Calculated properties

Compound & Symmetry & Case & Functional & Remark & Result \\
\hline
In₆Al₂P₆SbAs & Cm, no. 8 & - & PET-MAD-S 1.6 (machine-learned potential) & - & volume 25.6 Å³/atom \\
TaNbC & P3m1 & - & PBE & - & volume 14.0 Å³/atom \\
Ga₃NSb₂ & I4̄m2, no. 119 & (1 0 0) slab, slab thickness = 5.8 Å & r²SCAN & - & density of states within about 0.2 eV of the Fermi level 0.180 states/eV per atom \\
KSn₂AsBr₂ & P6̄m2, no. 187 & (112̄0) slab, slab thickness = 4.2 Å & PBEsol & - & electron affinity 3.26 eV \\
K2Pb2Si2O7 & P-3 & (10-10) surface, 14.9 Å film & r²SCAN & doubtful: it includes the strain energy of another functional's geometry & surface energy 0.57 J/m2 \\
NiCu₅ & - & film, in (010) orientation,, thickness ≈ 11 Å, Au substituted for the outermost Cu & PBEsol & - & mean distance to the nearest neighbour 2.497 Å; height between the outermost atoms 9.441 Å; distance from a replaced site to the nearest atom of the rest of the film 2.691 Å \\
Al₃As₂Sb & Imm2, no. 44 & (0 1 0) slab, slab thickness = 6.2 Å & HSEsol & - & ionization energy 5.18 eV \\
InGa2As3 & Imm2 & - & r2SCAN+D3(BJ)-ATM & - & volume 24.3 Å³/atom \\